Computed values

compound  case  functional  remark  ²H QCC (C_Q) [MHz]  electric field gradient asymmetry parameter
amorphous InGaZnO4  H atom (neighbours In at 1.87 Å (which has 4 O), Zn at 1.88 Å (3 O), Zn at 2.23 Å (4 O); nearest O at 2.46 and 2.58 Å) at an O vacancy holding one H (charge +1; as H on metal; the missing O was bonded to 2 In and 2 Zn; nearest metals In at 2.0 Å, Zn at 2.2 Å, Zn at 2.2 Å, In at 2.6 Å and Zn at 3.2 Å)  HSE06 on r²SCAN geometries  such values missed their lab check, which had only other elements; a learned potential made the glass  -0.034  0.78
amorphous In-Ga-O with In:Ga = 1:1  H atom (neighbours Ga at 1.54 Å (which has 3 O); nearest O at 2.35 and 2.64 Å; H at 2.21 Å) at an O vacancy holding two H (charge 0; as two H on metals; the missing O was bonded to 1 In and 2 Ga; nearest metals Ga at 1.9 Å, Ga at 2.0 Å, In at 2.2 Å, In at 3.5 Å and Ga at 3.7 Å)  LAK on r²SCAN geometries  such values missed their lab check, which had only other elements; a learned potential made the glass  0.090  0.14
amorphous In-Ga-Zn oxide (In:Ga:Zn = 1:3:6)  H atom (neighbours Zn at 1.68 Å (which has 3 O), Ga at 1.90 Å (4 O), Zn at 2.22 Å (4 O); nearest O at 2.42 and 2.46 Å) at an O vacancy holding one H (charge -1; as H on metal; the missing O was bonded to 2 Ga and 2 Zn; nearest metals Ga at 1.3 Å, Zn at 1.8 Å, Zn at 2.0 Å, Zn at 3.1 Å and Ga at 3.6 Å)  DFT (r2SCAN)  such values missed their lab check, which had only other elements; a learned potential made the glass; metals trap two of the electrons, and in HSE06 such forms are almost never as stable as charge +1; includes a lasting rearrangement of the glass  0.041  0.31
amorphous In-Ga-O with In:Ga = 3:1  H atom (of a hydroxyl; nearest O at 0.970 and 2.40 Å; its O has In at 2.08 Å (which has 5 O), In at 2.19 Å (6 O)) at interstitial H (charge +1; as a hydroxyl; nearest metals In at 2.6 Å, In at 2.6 Å, Ga at 2.8 Å, In at 2.8 Å and In at 3.2 Å)  DFT (r2SCAN)  such values missed their lab check, which had only other elements; a learned potential made the glass; includes a lasting rearrangement of the glass  0.288  0.02